Computed values

zirconium silicate (I41/amd), defect pair of La incorporated on the Zr sublattice and P incorporated on the Si sublattice (LaZr–PSi), ground-state structure at each charge state q by HSEsol (remark: the supercell may bias an open shell's anisotropy; not checked against measurements) → slope of the formation energy with tensile biaxial strain in the (001) plane (charge +1, Fermi level at the valence band top) -312 meV/%, slope of the formation energy with tensile strain under uniaxial stress along [100] (charge +1, Fermi level at the valence band top, minimum over orientations) -165 meV/%, slope of the formation energy with tensile strain under uniaxial stress along [100] (charge +1, Fermi level at the valence band top, maximum over orientations) -130 meV/%
ferroelectric orthorhombic hafnium oxide, defect pair of Mg incorporated on the Hf sublattice and Ta incorporated on the Hf sublattice (MgHf–TaHf), ground-state structure at each charge state q by HSE06 (remark: the supercell may bias an open shell's anisotropy; not checked against measurements) → slope of the formation energy with tensile biaxial strain in the (001) plane (charge -2, Fermi level at the valence band top) 3 meV/%, slope of the formation energy with tensile strain under uniaxial stress along [100] (charge -2, Fermi level at the valence band top) 46 meV/%